Compound & Symmetry & Functional & Li-site V$_{zz}$ [×10²¹ V/m²] & Asymmetry parameter η of the Li EFG tensor & Li quadrupolar coupling constant C$_Q$ (absolute value) [MHz] & Highest-frequency Li NQR line [MHz] & Th-site V$_{zz}$ [×10²¹ V/m²] & Asymmetry parameter η of the Th EFG tensor \\
\hline
Cs$_3$LiTh$_2$Se$_6$ & C2/m & r2SCAN+rVV10 & 0.028 & 0.66 & 0.027 & 0.014 & 9.45 & 0.12 \\